r2SCAN+rVV10 run on a rearranged form of amorphous Ta2O5 with OH, after adsorbing 4.7 HCl per nm², 1.27 nm² cell (remark: a rebuilt layer, which a real surface needn't reach; from a provisional projection; one patch of a glass that a learned potential made; the starting surface has a lower form) finished: mean Cl-Ta ICOHP (added Cl bonded to 1 Ta) = -4.55 eV, mean Cl-Ta bond order ICOBI (added Cl bonded to 1 Ta) = 0.75